Within PBE, Y6ScGaN8 [C2/m] is found to have a unit-cell edge length a of 22.10 Å, a unit-cell parameter b of 3.381 Å, a unit-cell parameter c of 5.930 Å, a density of 5.729 g/cc, an average distance from each atom to its closest neighbor of 2.360 Å and a conventional unit cell angle β of 96.03 degrees.
Ba2MoO8RuSr2 [Amm2, orthorhombic] (+1% biaxial strain in the (001) plane) was studied in PBE, where its unit-cell edge length a equals 5.650 Å, its unit-cell parameter b equals 5.654 Å, its unit-cell parameter c equals 13.19 Å, its density equals 6.106 g/cc, its average distance from each atom to its closest neighbor equals 2.175 Å and its shortest center-to-vertex distance in the Mo coordination polyhedron equals 1.946 Å.
Within r²SCAN, Lu2YSc3O9 [P3m1] (+3% biaxial strain in the (0001) plane) is found to have a unit-cell edge length a of 3.608 Å, a unit-cell parameter c of 16.45 Å, a density of 6.428 g/cc, an average distance from each atom to its closest neighbor of 2.197 Å, a shortest center-to-vertex distance in the Y coordination polyhedron of 2.191 Å and a maximum first-shell bond length around yttrium of 2.191 Å.
Within rev-vdW-DF2, F2GeI2Pb [R-3m, rhombohedral] is found to have a unit-cell edge length a of 4.012 Å, a unit-cell parameter c of 33.15 Å, a density of 6.163 g/cc and an average distance from each atom to its closest neighbor of 2.800 Å.
AlAs3Ni4 [P-6m2, hexagonal] (-1% uniaxial strain along [0001]) was studied in PBEsol, where its unit-cell edge length a equals 3.623 Å, its unit-cell parameter c equals 9.651 Å, its density equals 7.366 g/cc, its average distance from each atom to its closest neighbor equals 2.382 Å, its shortest center-to-vertex distance in the Ni coordination polyhedron equals 2.357 Å and its maximum first-shell bond length around nickel equals 2.467 Å.
Ge3O8Sn3Zn2 [P4mm, tetragonal] was studied in rev-vdW-DF2, where its unit-cell edge length a equals 3.806 Å, its unit-cell parameter c equals 17.88 Å, its density equals 5.339 g/cc and its average distance from each atom to its closest neighbor equals 2.097 Å.
CrFeO3 [R3c, rhombohedral] (-1% biaxial strain in the (0001) plane) was studied in PBE, where its unit-cell edge length a equals 4.967 Å, its unit-cell parameter c equals 13.75 Å, its density equals 5.285 g/cc, its average distance from each atom to its closest neighbor equals 1.940 Å, its shortest center-to-vertex distance in the Fe coordination polyhedron equals 1.941 Å and its maximum first-shell bond length around iron equals 2.143 Å. Experiment gives unstrained CrFeO3 (R-3c) a density of 5 g/cm³.
Within PBEsol, a nanosheet of Se4SnZr is found to have a unit-cell edge length a of 3.722 Å, a unit-cell parameter b of 6.673 Å, an average distance from each atom to its closest neighbor of 2.683 Å and a z_max − z_min of the atomic positions of 3.193 Å.
half-Heusler NiMnSb [F-43m] was studied in PBEsol, where its unit-cell edge length a equals 5.816 Å, its density equals 7.948 g/cc, its average distance from each atom to its closest neighbor equals 2.518 Å, its shortest center-to-vertex distance in the Mn coordination polyhedron equals 2.518 Å and its maximum first-shell bond length around manganese equals 2.518 Å. Measurements on NiMnSb (F-43m) find a = 5.9 Å (C1) and a density of 7530 kg/m³ (C1_b half-Heusler).
Nb3WMo3 [R3m] (+3% biaxial strain in the (0001) plane) was studied in r²SCAN, where its unit-cell edge length a equals 3.169 Å, its unit-cell parameter c equals 42.76 Å, its density equals 10.05 g/cc, its average distance from each atom to its closest neighbor equals 2.702 Å, its shortest center-to-vertex distance in the Nb coordination polyhedron equals 2.713 Å and its maximum first-shell bond length around niobium equals 3.169 Å.
Within r²SCAN+D3(BJ), Hf3S2Se3Te [P3m1, trigonal] (+2.4% biaxial strain in the (0001) plane) is found to have a unit-cell edge length a of 3.821 Å, a unit-cell parameter c of 18.41 Å, a density of 6.880 g/cc, an average distance from each atom to its closest neighbor of 2.648 Å, a shortest center-to-vertex distance in the S coordination polyhedron of 2.566 Å and a maximum first-shell bond length around sulfur of 2.569 Å.
Within PBE, Co2NiS2Sn2 [C2/m, monoclinic] is found to have a unit-cell edge length a of 9.312 Å, a unit-cell parameter b of 5.468 Å, a unit-cell parameter c of 5.437 Å, a density of 7.030 g/cc, an average distance from each atom to its closest neighbor of 2.329 Å and a conventional unit cell angle β of 125.3 degrees.
Within LDA, bct Si [I4/mmm] is found to have a unit-cell edge length a of 6.610 Å, a unit-cell parameter c of 3.819 Å, a density of 2.236 g/cc and an average distance from each atom to its closest neighbor of 2.328 Å. As measured, Si (diamond type, Fd-3m) has a density of 2.33 g/cm³.
Within PBE+D3(BJ), tetragonal GeS2 [I-42d] is found to have a unit-cell edge length a of 5.431 Å, a unit-cell parameter c of 9.321 Å, a density of 3.304 g/cc, an average distance from each atom to its closest neighbor of 2.244 Å and a minimum distance from Ge to any other atom of 2.244 Å. In the lab, it shows a = 5.48, c = 9.14 Å (II). In the lab, GeS2 (orthorhombic, Fdd2) shows a density of 2.94 g/cm³ (single crystal).
Within PBEsol, Au2KO4Rb [Amm2, orthorhombic] (remark: doubtful) is found to have a unit-cell edge length a of 6.070 Å, a unit-cell parameter b of 4.510 Å and an average distance from each atom to its closest neighbor of 2.199 Å.
Within PBE+D3(BJ), Mo2S7SeW2 [P3m1, trigonal] is found to have a unit-cell edge length a of 3.166 Å, a unit-cell parameter c of 24.34 Å, a density of 6.783 g/cc and an average distance from each atom to its closest neighbor of 2.415 Å.
Be3La2P4 [P-6m2, hexagonal] was studied in PBEsol, where its unit-cell edge length a equals 7.374 Å, its unit-cell parameter c equals 4.160 Å, its density equals 3.635 g/cc and its average distance from each atom to its closest neighbor equals 2.290 Å.
ordered WS0.5Se1.5 [C2/m, monoclinic] (+2% biaxial strain in the (100) plane) was studied in r²SCAN+D3(BJ), where its unit-cell edge length a equals 26.26 Å, its unit-cell parameter b equals 3.331 Å, its unit-cell parameter c equals 5.765 Å, its density equals 8.577 g/cc, its average distance from each atom to its closest neighbor equals 2.480 Å and its shortest center-to-vertex distance in the Se coordination polyhedron equals 2.538 Å.
GeSiO4 [Fmmm] (at 4 GPa) was studied in r²SCAN, where its unit-cell edge length a equals 5.364 Å, its unit-cell parameter b equals 12.64 Å, its unit-cell parameter c equals 13.22 Å, its density equals 2.440 g/cc, its average distance from each atom to its closest neighbor equals 1.628 Å and its shortest center-to-vertex distance in the O coordination polyhedron equals 1.597 Å.
CaO7Sr2Ti2 [I4mm, tetragonal] (+0.75% uniaxial strain along [001]) was studied in PBE, where its unit-cell edge length a equals 3.913 Å, its unit-cell parameter c equals 20.30 Å, its density equals 4.519 g/cc, its average distance from each atom to its closest neighbor equals 2.101 Å, its shortest center-to-vertex distance in the Ca coordination polyhedron equals 2.394 Å and its maximum first-shell bond length around calcium equals 2.776 Å.
ordered Ga0.625Al0.375N [P3m1, trigonal] (-1% uniaxial strain along [1-100]) was studied in PBEsol, where its unit-cell edge length a equals 3.134 Å, its unit-cell parameter c equals 20.50 Å, its density equals 5.124 g/cc, its average distance from each atom to its closest neighbor equals 1.913 Å, its shortest center-to-vertex distance in the Al coordination polyhedron equals 1.896 Å and its maximum first-shell bond length around aluminum equals 1.910 Å.
AsGaInP [P3m1, trigonal] was studied in PBE, where its unit-cell edge length a equals 4.130 Å, its unit-cell parameter c equals 6.800 Å, its density equals 4.803 g/cc and its average distance from each atom to its closest neighbor equals 2.465 Å.
Within PBE+U, La2Ag2V3O10 [I4/mmm] is found to have a unit-cell edge length a of 3.934 Å and a unit-cell parameter c of 27.50 Å.
Mn12Ni9P6Tl2 [Fm-3m, cubic] was studied in PBE, where its unit-cell edge length a equals 11.12 Å.